{"compound": "Cs1 Dy1 Sb2 Te5", "space_group": "Pnma", "system": "temperature: 300", "method": "Boltzmann equation in r2SCAN+rVV10", "directionally averaged lattice thermal conductivity κ_L at 300 K from the r2SCAN phonon BTE [W m⁻¹ K⁻¹]": 0.59, "minimum principal component of κ_ph(300 K) from the BTE at the r²SCAN level [W m⁻¹ K⁻¹]": 0.41, "max-to-min anisotropy ratio of the phonon thermal conductivity at 300 K from r²SCAN BTE calculations": 2.29, "mode-averaged phonon linewidth normalized by frequency at 300 K in r2SCAN with van der Waals corrections [%]": 3.6, "off-diagonal share of the phonon thermal conductivity at 300 K (r2SCAN including dispersion interactions) [%]": 27}
{"compound": "Cs1 Ge1 S4 Sb1", "space_group": "P21", "method": "r2SCAN+rVV10 with the gap of HSE06, with independent particles", "optical constant k of the film at 193 nm": 1.54, "n (film, λ = 193 nm)": 2.20}
{"compound": "O3 W1", "space_group": "R3m", "method": "r2SCAN", "net magnetization [μB/atom]": 0.00}
{"compound": "Rb2BrCl5", "space_group": "Pmn21", "system": "(100) surface", "method": "r2SCAN+rVV10", "surface formation energy [J/m^2]": 0.17}